First-principles data

[Boltzmann equation in PET-OMat, on a structure that the potential relaxed and DFT didn't] rhombohedral Fe₂KSbO₆ in R-3, temperature: 300 (remark: without scattering by spins): phononic thermal conductivity κph parallel to the crystallographic b axis at room temperature from the BTE with a machine learning potential (MLP) = 5.36 W/m-K, κL along c at room temperature (MLIP-BTE) = 0.90 W/m-K
[Boltzmann equation in PET-OMat, on a structure that the potential relaxed and DFT didn't] α-cupric molybdate, temperature: 300 (remark: without scattering by spins): phononic thermal conductivity κph parallel to the crystallographic b axis at room temperature from the BTE with a machine learning potential (MLP) = 0.94 W/m-K, κL along c at room temperature (MLIP-BTE) = 0.73 W/m-K
[Boltzmann equation in PET-OMat, on a structure that the potential relaxed and DFT didn't] rhombohedral NiMg₇O₈ in R-3m, temperature: 300 (remark: without scattering by spins): phononic thermal conductivity κph parallel to the crystallographic b axis at room temperature from the BTE with a machine learning potential (MLP) = 22.13 W/m-K, κL along c at room temperature (MLIP-BTE) = 13.89 W/m-K
[Boltzmann equation in PET-OMat, on a structure that the potential relaxed and DFT didn't] Mg(VO)2(PO4)2 in P21/c, temperature: 300 (remark: without scattering by spins): phononic thermal conductivity κph parallel to the crystallographic b axis at room temperature from the BTE with a machine learning potential (MLP) = 4.01 W/m-K, κL along c at room temperature (MLIP-BTE) = 3.18 W/m-K